Computed values

CPbTi$_2$ in P6$_3$/mmc, +0.75% biaxial strain in the (0001) plane by PBE → density of states within about 0.2 eV of the Fermi level 0.540 states/eV per atom
CoTa$_2$ in I4/mcm by revTPSS → density of states within about 0.2 eV of the Fermi level 0.818 states/eV per atom
zinc-blende niobium(III) nitride by PW91 → density of states within about 0.2 eV of the Fermi level 0.692 states/eV per atom, mean Fermi velocity 3.735 10⁵ m/s
WC-type molybdenum mononitride in P$\bar{6}$m2 by revTPSS → density of states within about 0.2 eV of the Fermi level 0.526 states/eV per atom, mean Fermi velocity 6.515 10⁵ m/s
CGe$_6$Sn in P3m1 by LDA → density of states within about 0.2 eV of the Fermi level 0.061 states/eV per atom
AsIn$_4$N$_3$ in Cm by LAK → density of states within about 0.2 eV of the Fermi level 0.080 states/eV per atom
ThCr2Si2-type LaCo2P2 in I4/mmm, +3% biaxial strain in the (110) plane by PBE → density of states within about 0.2 eV of the Fermi level 0.791 states/eV per atom
CIn$_2$Te in R3m by PBEsol+D3(BJ) → density of states within about 0.2 eV of the Fermi level 0.017 states/eV per atom